We ran PBE+D3(BJ) on a sheet of Mo3S4SeTe [Cm] (3 layers) (remark: doubtful) and found that its ionization potential (IP) is 4.22 eV. When a (100)-oriented beta-gallium sesquioxide surface [C2/m] (12.1 Å thick film) is calculated with PET-OMAD-S (machine-learned potential), the surface energy is 0.55 J m-2.